Calculated properties

| crystal | space group | system | functional | remark | E_form [eV] |
|---|---|---|---|---|---|
| cubic PtFeSc₂ | Fm3̄m, no. 225 | neutral Pt-on-Fe antisite defect, 32-atom supercell, referenced to the pure elements | PBEsol | doubtful | -2.07 |
| tetragonal Ga₄ZnCu₃Ca₂ | P4̄m2, no. 115 | neutral Ga-on-Cu antisite defect (4-fold site), 30-atom supercell, referenced to the pure elements | PET-MAD-S 1.6 (machine-learned potential) | - | -0.44 |
| tetragonal Cs₂BrClF₂ | I4mm, no. 107 | neutral Cs vacancy (site 1 of 2), 30-atom supercell, referenced to the pure elements | AM05 | doubtful: it includes the strain energy of another functional's geometry | 5.19 |
| trigonal ordered InTe₀.₃₇₅Se₀.₅S₀.₁₂₅ | P3m1, no. 156 | neutral Se vacancy (site 4 of 4), 48-atom supercell, referenced to the pure elements | r2SCAN+rVV10+SOC | doubtful: it includes the strain energy of another functional's geometry | 2.84 |
| hexagonal PbTa₃S₆ | P6₃/mcm, no. 193 | neutral Pb-on-S antisite defect, 40-atom supercell, referenced to the pure elements | SOGGA | doubtful: it includes the strain energy of another functional's geometry | 3.45 |
| hexagonal dipotassium diselenide | P6̄2m, no. 189 | neutral native K interstitial, 36-atom supercell, K-rich conditions | PBEsol | - | -0.67 |
| SiGe | Imm2 | neutral Ge vacancy (next to 2 Ge and 2 Si), 32-atom cell, Ge-rich | SevenNet-0 (machine-learned potential) | - | 1.75 |
| monoclinic Zn₄Ag₈Ca | C2/m, no. 12 | neutral Zn vacancy, 26-atom supercell, referenced to the pure elements | HSE06 | doubtful: it includes the strain energy of another functional's geometry | 0.82 |
| tetragonal Sc₂Ca₂Sb₂P | I4/mmm, no. 139 | neutral Ca vacancy, 35-atom supercell, referenced to the pure elements | LDA | doubtful: it includes the strain energy of another functional's geometry | 1.77 |
| Ti2VGe2 | P4/mbm | neutral Ge-on-V antisite, 30-atom cell, from the pure elements | HSE06 | doubtful: it includes the strain energy of another functional's geometry | 1.81 |
| orthorhombic SnZnNbTi | Pmmm, no. 47 | neutral Sn-on-Ti antisite defect, 32-atom supercell, referenced to the pure elements | BEEF-vdW | doubtful: it includes the strain energy of another functional's geometry | 1.77 |
| tetragonal SnGdO | P4/nmm, no. 129 | neutral O vacancy, 24-atom supercell, referenced to the pure elements | PBEsol | - | 5.77 |
| Y4Bi3 | I-43d | neutral Y vacancy, 28-atom cell, Y-rich | r2SCAN | - | 0.74 |
| Sc4SnN2S | P-6m2 | neutral N-on-S antisite, 32-atom cell, from the pure elements | BEEF-vdW | doubtful: it includes the strain energy of another functional's geometry | 1.41 |
| Cd2Zn5S6Se | R3m | neutral Cd-on-Zn antisite (site 1 of 5), 42-atom cell, from the pure elements | TM | doubtful: it includes the strain energy of another functional's geometry | 0.29 |
| orthorhombic Ti₂HfN₄ | Cmcm, no. 63 | neutral N vacancy (next to 4 Ti), 42-atom supercell, referenced to the pure elements | PET-OMat-S (machine-learned potential) | - | 1.95 |
| rhombohedral Sn₆AuPd₈ | R3̄, no. 148 | neutral Pd vacancy (8-fold site), 30-atom supercell, referenced to the pure elements | r2SCAN+SOC | doubtful: it includes the strain energy of another functional's geometry | 0.98 |
| Na2Ga2O2SSe | Pm | neutral Se vacancy, 32-atom cell, from the pure elements | HSE06 | - | 2.78 |
| orthorhombic ordered Hf₀.₅Ti₀.₅NiSi | Pmn2₁, no. 31 | neutral Hf vacancy, 24-atom supercell, referenced to the pure elements | r2SCAN | - | 4.08 |
| tetragonal BiSr₈Sb₅ | I4̄, no. 82 | neutral Sb vacancy (site 2 of 2), 28-atom supercell, referenced to the pure elements | r2SCAN | - | 0.69 |
| MgZn5SSe5 | Pm | neutral Zn vacancy (site 1 of 5), 24-atom cell, from the pure elements | r2SCAN | doubtful: it includes the strain energy of another functional's geometry | 3.76 |
| tetragonal CuIrMg₄ | P4/mmm, no. 123 | neutral Mg-on-Cu antisite defect, 24-atom supercell, referenced to the pure elements | optPBE-vdW | - | 0.69 |
| trigonal B₆P₂AsSb₃ | P3m1, no. 156 | neutral Sb vacancy (site 1 of 3), 48-atom supercell, referenced to the pure elements | PET-OMat-S (machine-learned potential) | - | 4.50 |
| monoclinic ordered MoSe₁.₅Te₀.₅ | Pm, no. 6 | neutral Mo vacancy (next to 2 Mo, 5 Se and 1 Te), 24-atom supercell, referenced to the pure elements | r2SCAN | doubtful: it includes the strain energy of another functional's geometry | 2.88 |